First-principles data

Crystal; System; Functional; Density of states within about 0.2 eV of the Fermi level [states/eV per atom]
orthorhombic nickel germanide; +2% biaxial strain parallel to (001); RPBE+SOC; 0.278